| Crystal | Case | Method | Remark | Result |
|---|---|---|---|---|
| Rh(acac)* → Rh(CH3C(O)CHC(CH2)O)* + H* at the Rh(100) surface | acac: acetylacetonate | optB88-vdW//rev-vdW-DF2 | this method puts whole depositions too far uphill | ΔEr (each adsorbed species calculated separately) -0.33 eV |
| borophosphosilicate glass (BPSG) with 3 B and 2 P atoms per 14 Si atoms (Si28B6P4O75 cell) | reaction P-O + H2S → P-SH + H-O of one molecule with one P-O bond, at one 1.57 Å bond picked for a low transition state and for a low product, with the attacked P bonded to 4 O, and the leaving O to 1 P and 1 Si at an angle of 151° to the bond | r²SCAN+rVV10 | this method missed its lab check on reaction energies; the glass is a bond-switching model | ΔE_rxn (vs. free molecule + empty glass, negative = favourable) -0.10 eV |
| the reaction Ti(CH3CH(CH3)O)2* → Ti(CH3CH(CH3)O)* + CH3CH(CH3)O* on Si/Ti-terminated Ti5Si3(0001) | - | optB88-vdW//rev-vdW-DF2 | this method puts whole depositions too far uphill; the program warned about an electronic state | ΔEr (each adsorbed species calculated separately) -0.46 eV |
| hydrogen-passivated Ge(100)-2×1 surface with one hydrogen atom on each dimer atom | etch step (*Ge)2(*GeH)GeH + F2(g) → (*Ge)(*GeH)GeHF + *GeF (F2 breaking the Ge-Ge back bond), 1.28 nm² cell | r²SCAN+rVV10 | not checked against measurements | ΔE_rxn from isolated reactants to product -5.54 eV |
| the reaction HCOOH* → CHOH* + O* on Mo(321) precovered with 2.4 (Cp) per nm² | 1.67 nm² cell | rev-vdW-DF2 | not checked against measurements; the layer has a lower arrangement that the search missed | ΔEr (each adsorbed species calculated separately) -1.15 eV |
| the reaction Mo(NH3)(PF3)4* → Mo(PF3)4* + NH3* on Mo/N-terminated β-Mo2N(001) | - | rev-vdW-DF2 | this method puts whole depositions too far uphill; the program warned about an electronic state | ΔEr (each adsorbed species calculated separately) -1.60 eV |
| ligand stripping of Mo((CH3)3CN)2* to the mono-ligated Mo((CH3)3CN)* with (CH3)3CN* left adsorbed on Si-terminated Mo5Si3(110) | - | optB88-vdW//rev-vdW-DF2 | this method puts whole depositions too far uphill | ΔEr (each adsorbed species calculated separately) -0.16 eV |
| decomposition of chemisorbed or physisorbed SiF2I2 to surface-bound SiF2I and I on Co/Si-terminated CoSi2(110) | - | optB88-vdW//rev-vdW-DF2 | not checked against measurements | ΔEr (each adsorbed species calculated separately) -1.41 eV |